Crystal	Space group	System	Functional	Remark	Formation energy [eV]
CuSnSbSe3	P2_1/m, #11	neutral Sb-on-Se antisite defect (Sb_Se) (next to 3 Cu), 24 atoms per supercell, pure elements as reference	PET-OMat-S (machine-learned potential)	-	1.11
BaSrZn2	R3m	neutral Zn vacancy (site 2 of 2), 28-atom cell, from the pure elements	DFT-r2SCAN	-	0.85
LaAu2Ge2	I4/mmm, #139	neutral La-site vacancy (V_La), 25 atoms per supercell, pure elements as reference	PET-OMat-S (machine-learned potential)	-	3.79
Hf2PtS3Se3	-	neutral S-site vacancy (V_S) (site 1 of 3) in a sheet, 27 atoms per supercell, pure elements as reference	DFT-r2SCAN	-	2.00
NbMo7	R-3m, #166	neutral Nb-site vacancy (V_Nb), Mo-rich environment, 32 atoms per supercell	DFT-r2SCAN	-	3.26
ZrAg2In	Fm-3m, #225	neutral Zr-site vacancy (V_Zr), 32 atoms per supercell, pure elements as reference	DFT-HSE06	doubtful: it includes the strain energy of another functional's geometry	0.24
SnZnTe2	-	neutral Sn vacancy in a sheet, 36-atom cell, from the pure elements	DFT-r2SCAN	-	1.66
Hf4ZrS8Te2	-	neutral Zr-on-Hf antisite defect (Zr_Hf) (5-fold site) in a sheet, 30 atoms per supercell, pure elements as reference	r2SCAN+SOC	doubtful: it includes the strain energy of another functional's geometry	-0.04
CoNi2CuAl4	R-3m, #166	neutral Cu-site vacancy (V_Cu), 32 atoms per supercell, pure elements as reference	SevenNet-l3i5 (machine-learned potential)	-	0.13
In2Ga2S3Te	P3m1, #156	neutral Ga-on-Te antisite defect (Ga_Te), 32 atoms per supercell, pure elements as reference	HSE06+D3(BJ)	doubtful: it includes the strain energy of another functional's geometry	2.57
TiSn4S9Se	P1, #1	neutral Sn-on-S antisite defect (Sn_S) (site 9 of 9), 30 atoms per supercell, pure elements as reference	HSE06+D3(BJ)	doubtful: it includes the strain energy of another functional's geometry	1.94
Ag2SnSiTe4	Fmm2	neutral Sn interstitial, 32-atom cell, from the pure elements	DFT (LDA)	doubtful: it includes the strain energy of another functional's geometry	0.71
BaPdP	P-6m2, #187	neutral Ba-on-Pd antisite defect (Ba_Pd), 24 atoms per supercell, pure elements as reference	r2SCAN+SOC	-	2.04
FrKCl2	R-3m, #166	neutral Cl-site vacancy (V_Cl), 28 atoms per supercell, pure elements as reference	DFT-PBEsol	-	4.27
MgCd2HgTe4	Pm, #6	neutral Mg self-interstitial (Mg_i), 32 atoms per supercell, pure elements as reference	DFT-PBEsol	-	-0.44
LiNb4O6	Pmmm, #47	neutral Li-on-Nb antisite defect (Li_Nb) (site 3 of 3), 33 atoms per supercell, pure elements as reference	DFT-PBEsol	-	1.38
Hg7ZnSe3Te5	Cm, #8	neutral Hg-site vacancy (V_Hg) (site 4 of 7), 48 atoms per supercell, pure elements as reference	DFT-r2SCAN	-	1.53
Pt4SSe5Te2	P1, #1	neutral S-on-Pt antisite defect (S_Pt) (site 4 of 4), 24 atoms per supercell, pure elements as reference	r2SCAN+rVV10	-	2.38
Mg5Ga4Al4	P-1, #2	neutral Ga-site vacancy (V_Ga), 26 atoms per supercell, pure elements as reference	optB88-vdW	doubtful: it includes the strain energy of another functional's geometry	0.80
K2N2O5	P1	neutral K vacancy (6-fold site), 54-atom cell, from the pure elements	SCAN+rVV10	doubtful: it includes the strain energy of another functional's geometry	4.70
TaNb3As2P2	C2, #5	neutral As-site vacancy (V_As) (site 2 of 2), 32 atoms per supercell, pure elements as reference	DFT-r2SCAN	-	4.11
Li2BaCaP2	P-3m1	neutral Ar interstitial, 54-atom cell, from the pure elements	DFT-HSE06	doubtful: it includes the strain energy of another functional's geometry	3.02
TiNbZn2	P4/mmm, #123	neutral interstitial C (C_i), 32 atoms per supercell, pure elements as reference	DFT-r2SCAN	-	-0.22
Ti2CoNiSi2	Pmc2_1, #26	neutral Ni-site vacancy (V_Ni), 24 atoms per supercell, pure elements as reference	PET-OMat-S (machine-learned potential)	-	2.28
Ag2CrGaF8	Cmmm, #65	neutral F-site vacancy (V_F) (next to 1 Ga), 24 atoms per supercell, pure elements as reference	vdW-DF-cx	doubtful: it includes the strain energy of another functional's geometry	4.65
Cd4Zn4S5Te3	P3m1, #156	neutral Zn-on-Te antisite defect (Zn_Te) (next to 3 Cd and 1 Zn), 48 atoms per supercell, pure elements as reference	DFT-r2SCAN	-	2.13
Mg3RhCu2	P-3m1, #164	neutral interstitial O (O_i), 36 atoms per supercell, pure elements as reference	DFT-r2SCAN	-	-3.20
Nb2Mo4IrAl	Pm	neutral Nb vacancy (site 1 of 2), 32-atom cell, from the pure elements	DFT-r2SCAN	-	3.15
In4TeS3	Pm, #6	neutral Te-site vacancy (V_Te), 32 atoms per supercell, pure elements as reference	r2SCAN+SOC	-	1.43
Sc4Ag2InAl	R-3m, #166	neutral Ag-on-Sc antisite defect (Ag_Sc) (next to 4 Ag, 3 Al, 1 In and 6 Sc), 32 atoms per supercell, pure elements as reference	MACE-MPA-0 (machine-learned potential)	-	0.79
α-K3NiO2	-	neutral K-site vacancy (V_K) (4-fold site), 24 atoms per supercell, pure elements as reference	DFT-r2SCAN	-	0.86
Pb2SeTe	Pmm2, #25	neutral Se-site vacancy (V_Se), 32 atoms per supercell, pure elements as reference	r2SCAN+SOC	doubtful: it includes the strain energy of another functional's geometry	2.10